Computed values

compound	symmetry	system	theory	remark	result
Ga3Se2S	P3m1	at 4 GPa	r2SCAN+D3(BJ)	-	mean atomic volume 21.4 Å³ per atom
Mn₂Fe₂Pd₃	No. 44	-	MACE-MPA-0 (machine-learned potential)	-	B_0 112 GPa
RaNiCl₆	No. 166	-	BEEF-vdW	without LO-TO splitting	highest phonon wavenumber at q = 0 (without LO–TO splitting) 308 cm^-1
Mo₂WAl	No. 123	-	LDA+SOC	-	density of states within about 0.2 eV of the Fermi energy 0.920 states/eV per atom; Fermi-surface average of v_F 3.144 10⁵ m/s